{"compound": "α-cristobalite SiO2(101) with 4.9 single silanols per nm²", "system": "reaction O-La(C5H5)2* + H2O → O-La(C5H5)(OH)* + CpH (co-reactant's ligand exchange; following O-H* + LaCp3 → O-La(C5H5)2* + CpH; the grafted La is bonded to two O and two OH of the surface), 1.63 nm² cell", "method": "HSE06-D3(BJ)//r2SCAN+rVV10", "E_LUMO − E_vac of the slab after reaction, with any gaseous byproduct removed [eV]": -1.27}
{"compound": "monoclinic HfO2", "space_group": "P21/c, No. 14", "system": "silicon atom occupying a hafnium lattice site neighboring a lanthanum atom occupying a hafnium lattice site, charge -1, C1 symmetry, local vibrational mode: the 2nd highest of 3", "method": "r2SCAN", "remark": "its lab check passed, but had no case like this; the structure may be metastable in r2SCAN", "vibrational frequency in the harmonic approximation [cm-1]": 884, "harmonic vibrational frequency with silicon-30 substituted for the defect's silicon-28 atom [cm-1]": 876, "ω_harm (¹⁶O→¹⁸O, one O at 1.66 Å from defect Si) [cm-1]": 866}